Computed values

1. NbMnRh6 (#123), neutral missing Mn atom (VMn), 32-atom cell: SOGGA density of states within about 0.4 eV of the Fermi level 1.050 states/eV per atom, spin polarisation near the Fermi level 14.15 %, net spin moment of the cell 8.87 μB, largest spin moment on one atom 3.300 μB